Compound  Case  Theory  Remark  Result
low-density a-InGaZnO4 (ρ = 5.24 g/cm³)  In atom (bonded to 5 O; to 4 O without the defect; 3.27 Å from the defect) at an O vacancy holding one H (charge +1; as H on metal; the missing O was bonded to 1 In, 1 Ga and 1 Zn; nearest metals Ga at 1.5 Å, Zn at 2.4 Å, In at 3.3 Å, Zn at 3.4 Å and Zn at 3.4 Å)  r2SCAN meta-GGA  not checked against measurements; a learned potential made the glass; without the cell's charged background, about 0.2 eV higher per unit of positive charge; with the core hole its sign may differ  In 1s binding energy shift in the initial-state approximation, relative to the In mean in the pristine film 0.01 eV; In 1s binding energy shift without final-state effects, relative to the same atom in the absence of the defect 0.05 eV
HfI4 adsorbed on amorphous SiO2 with 4.1 F per nm²  coverage 0.69 per nm², intact  ωB97M-V//r2SCAN+rVV10  not checked against measurements; one small patch, and a learned potential made the glass; the surface is metastable, as it has a lower form  Ead (negative values indicate attraction to the surface) -0.64 eV
dissociative electron attachment to gas-phase TeS2 yielding TeS⁻ + S  -  ωB97M-V//ωB97X-D3(BJ)  not checked against measurements  0 K thermochemical threshold energy 0.38 eV
interstitial C atom close to the interface between SiO2 and 4H-SiC(11-20)  0.9 Å into the amorphous SiO2 from interface 1, bonded to 1 C + 2 Si at charge +2, bonded to 1 C + 2 Si at charge -2, Fermi level at the VBM of 4H-SiC, against graphite  HISS  one site in one model; its depth differs with its charge; not checked against measurements  formation energy, charge state +2 2.66 eV